PBEsol gives tetragonal RuCoSi₄ [P4/mmm] (remark: doubtful: it includes the strain energy of another functional's geometry) an energy of mixing from CoSi2 and RuSi2 in the Fm-3m structure of -14.48 meV/atom.